Calculated properties

Crystal & Functional & Result \\
\hline
tetragonal SnO2(101) deposited on monoclinic Nb2O5(100) & r2SCAN+rVV10 with HSE06 band edges & valence-band offset (SnO2 minus Nb2O5) 0.00485 eV; conduction-band offset (SnO2 minus Nb2O5) -1.25 eV \\
antifluorite Na2O(110)/cubic ZnS(110) interface & r2SCAN+rVV10 & work of interfacial separation 1.51 J/m²; shortest nearest-neighbour distance across the interface 1.99 Å; interface dipole barrier -3.30 eV \\